r2SCAN predicts that cubic ZnS (F-43m) with Ga on 6.25% of the Zn sites (1.6×10²¹ cm⁻³) (periodic array of neutral dopants, at the undoped r2SCAN lattice, no spin-orbit coupling) (remark: not checked against measurements; its carriers are neither clearly free nor bound; the conduction band edge is ill-defined) has a change in energy on doping of the lowest component of the split majority-spin conduction band edge of -0.547 eV, a spectral weight carried by the lowest component of the split majority-spin conduction band edge of 64 %, a shift ΔE of the second-lowest CBM-derived majority-spin level upon doping of 0.570 eV and a percentage spectral weight of the second-lowest split CBM level, majority-spin channel of 35 %.

r2SCAN gives Si:Ti (Fd-3m, [Ti] = 7.7×10²⁰ cm⁻³, 1.56% of Si sites) (without spin-orbit coupling, periodic arrangement of neutral dopant atoms, undoped bulk r2SCAN cell dimensions) (remark: not checked against measurements) a doping-induced shift of the lowest level of the split conduction band edge of -0.120 eV, a CB-edge spectral weight in the lowest split level of 60 %, a doping-induced energy shift of the second level from the bottom of the split CB edge manifold of 0.178 eV, a spectral weight of the second-lowest level of the split conduction band edge of 16 %, a doping-induced conduction band edge shift ΔEc for the third split level from the bottom of 0.339 eV and a w3 of the split conduction band minimum of 12 %.